When the (11-20) surface of Zr4RuAlC2 (space group P-6m2) (8.1 Å film) is calculated with MS1, the N(E) within ~0.2 eV of EF is 0.623 states/eV per atom.

When the (010) surface of orthorhombic intermetallic ZrPt4Pd (space group Cmcm, no. 63) (11.9 Å film) is calculated with TASK, the N(E) within ~0.2 eV of EF is 0.632 states/eV per atom.

When the (100) surface of TaCo2Ni (space group I-4m2) (5.4 Å film) is calculated with PBEsol, the N(E) within ~0.2 eV of EF is 1.437 states/eV per atom, the spin polarization around the Fermi energy is -32.85 % and the maximum atom-resolved spin moment is 1.502 Bohr magnetons.

We ran HISS on rhombohedral Sc4C2F (space group R-3m, no. 166) and found that its N(E) within ~0.2 eV of EF is 0.422 states/eV per atom.

We ran r2SCAN on the (110) surface of Ba2Zn (space group I4/mmm) (8.6 Å film) and found that its N(E) within ~0.2 eV of EF is 1.036 states/eV per atom.

When the (11-20) surface of trigonal Y3GeTe2 (space group P-3m1, no. 164) (8.5 Å film) is calculated with PBEsol, the N(E) within ~0.2 eV of EF is 0.487 states/eV per atom.

We ran PBEsol on the (110) surface of cubic magnesium platinum arsenide (MgPtAs) (space group F-43m, no. 216) (8.6 Å film) and found that its N(E) within ~0.2 eV of EF is 0.398 states/eV per atom.

When the (110) surface of cubic intermetallic ScNiSn (space group F-43m, no. 216) (10.8 Å film) is calculated with mBEEF, the N(E) within ~0.2 eV of EF is 0.669 states/eV per atom.

When the (11-20) surface of BaIrPdO6 (space group P312) (7.8 Å film) is calculated with PBEsol (remark: doubtful), the N(E) within ~0.2 eV of EF is 0.698 states/eV per atom and the spin polarization around the Fermi energy is -14.66 %.

We ran PBEsol on a (111) film of Ir3Rh (about 9 Å thick, with Zr for the outermost Rh) (remark: doubtful) and found that its N(E) within ~0.2 eV of EF is 0.901 states/eV per atom.

We ran r2SCAN on the (111) surface of cubic intermetallic Rh3Sn (space group Pm-3m, no. 221) (4.5 Å film) and found that its N(E) within ~0.2 eV of EF is 1.047 states/eV per atom.

We ran LDA on the (100) surface of Fe5Ir (space group Cmmm) (8.1 Å film) and found that its N(E) within ~0.2 eV of EF is 1.175 states/eV per atom, its spin polarization around the Fermi energy is -2.88 % and its maximum atom-resolved spin moment is 2.625 Bohr magnetons.

When the (010) surface of orthorhombic intermetallic MnCo2 (space group Cmcm, no. 63) (12.7 Å film) is calculated with mBEEF, the N(E) within ~0.2 eV of EF is 1.071 states/eV per atom, the spin polarization around the Fermi energy is -40.73 % and the maximum atom-resolved spin moment is 3.292 Bohr magnetons.

When orthorhombic lanthanum rhodium silicide (LaRhSi2) (space group Cmcm, no. 63) is calculated with SOGGA, the N(E) within ~0.2 eV of EF is 0.522 states/eV per atom.

We ran HSE12 on a (100)-oriented film of intermetallic Hf2In5 (about 10 Å thick, with Mg for the outermost In) and found that its N(E) within ~0.2 eV of EF is 0.670 states/eV per atom.

We ran optB88-vdW on the (110) surface of cubic intermetallic Ir2ZnAl (space group Fm-3m, no. 225) (6.3 Å film) (remark: doubtful) and found that its N(E) within ~0.2 eV of EF is 0.687 states/eV per atom.